First-principles data

| Compound | Case | Theory | Remark | Axial hyperfine parameter b for platinum-195 (defined by A∥ = a + 2b) [MHz] |
|---|---|---|---|---|
| c-Si | complex formed by a substitutional antimony dopant and a substitutional platinum dopant (SbSi–PtSi), charge 0, spin 1/2, about Cs symmetry, nucleus: Pt with 3 Si at 2.30 to 2.33 Å and 1 Sb at 2.55 Å, part of the defect and with the most spin | HSE | transition-metal guests' couplings missed their lab check; the orbital term is left out, and may be large | 304 |